First-principles data

* Ga3InTe4 in P3m1: PBE+D3(BJ) elastic stiffness coefficient c33 32.95 GPa, elastic stiffness coefficient c44 12.34 GPa, Poisson's ratio (Hill) 0.234
* GaScCu2O4 in P-3m1: r²SCAN elastic stiffness coefficient c33 448.4 GPa, elastic stiffness coefficient c44 24.88 GPa, Poisson's ratio (Hill) 0.348, longitudinal wave velocity of the polycrystalline aggregate 6.546 km s⁻¹, transverse wave speed cT in a polycrystalline solid 3.161 km s⁻¹, Debye temperature from elastic constants 463.4 K
* AlGaN2 in P3m1: PBEsol+D3 elastic stiffness coefficient c33 392.0 GPa, elastic stiffness coefficient c44 96.30 GPa, Poisson's ratio (Hill) 0.263, Vickers hardness HV from an empirical formula 17.01 GPa, longitudinal wave velocity of the polycrystalline aggregate 8.589 km s⁻¹, transverse wave speed cT in a polycrystalline solid 4.868 km s⁻¹
* Ga3P2As in P3m1: LDA elastic stiffness coefficient c33 174.0 GPa, elastic stiffness coefficient c44 46.65 GPa, Poisson's ratio (Hill) 0.241, Vickers hardness HV from an empirical formula 7.951 GPa, longitudinal wave velocity of the polycrystalline aggregate 5.751 km s⁻¹, transverse wave speed cT in a polycrystalline solid 3.359 km s⁻¹
* RbLiS in P63/mmc: GGA-PBE elastic stiffness coefficient c33 43.19 GPa, elastic stiffness coefficient c44 15.83 GPa, Poisson's ratio (Hill) 0.215, longitudinal wave velocity of the polycrystalline aggregate 4.286 km s⁻¹, transverse wave speed cT in a polycrystalline solid 2.581 km s⁻¹, Debye temperature from elastic constants 288.4 K
* AlIn2P2Sb in I-4m2: GGA-PBE elastic stiffness coefficient c33 77.72 GPa, elastic stiffness coefficient c44 34.29 GPa, Poisson's ratio (Hill) 0.283, Vickers hardness HV from an empirical formula 4.302 GPa, longitudinal wave velocity of the polycrystalline aggregate 4.582 km s⁻¹, transverse wave speed cT in a polycrystalline solid 2.522 km s⁻¹
* wurtzite CdTe: PBE+D3 elastic stiffness coefficient c33 60.55 GPa, elastic stiffness coefficient c44 8.05 GPa, Poisson's ratio (Hill) 0.387, longitudinal wave velocity of the polycrystalline aggregate 2.984 km s⁻¹, transverse wave speed cT in a polycrystalline solid 1.279 km s⁻¹, Debye temperature from elastic constants 131.6 K [experimental value: CdTe (F-43m): Poisson's ratio 0.4, longitudinal speed of sound 3.08 km/s, Debye temperature 162.7 K (single crystal, from elastic constants); CdTe (zincblende, F-43m): transverse speed of sound 1.7 km/s (300 K)]
* wurtzite GaSb: r²SCAN elastic stiffness coefficient c33 123.3 GPa, elastic stiffness coefficient c44 27.79 GPa, Poisson's ratio (Hill) 0.245, Vickers hardness HV from an empirical formula 4.994 GPa, longitudinal wave velocity of the polycrystalline aggregate 4.213 km s⁻¹, transverse wave speed cT in a polycrystalline solid 2.448 km s⁻¹ [experimental value: GaSb (F-43m): microindentation hardness 4.48 GPa, longitudinal speed of sound 4.3 km/s, transverse speed of sound 2.52 km/s; GaSb (zincblende, F-43m): Poisson's ratio 0.31]
* TiSi3C4 in P3m1: GGA-PBE elastic stiffness coefficient c33 438.1 GPa, elastic stiffness coefficient c44 45.90 GPa, hole conductivity effective mass (directional harmonic mean) 0.719 m0
* SiGe in P3m1: GGA-PBEsol elastic stiffness coefficient c33 182.8 GPa, elastic stiffness coefficient c44 46.92 GPa
* ZnCd2Te3 in P3m1: GGA-PBE elastic stiffness coefficient c33 69.33 GPa, elastic stiffness coefficient c44 13.90 GPa, Poisson's ratio (Hill) 0.317, longitudinal wave velocity of the polycrystalline aggregate 3.259 km s⁻¹, transverse wave speed cT in a polycrystalline solid 1.687 km s⁻¹, Debye temperature from elastic constants 174.1 K
* GaScO3 in R3c: r²SCAN elastic stiffness coefficient c33 267.1 GPa, elastic stiffness coefficient c44 79.21 GPa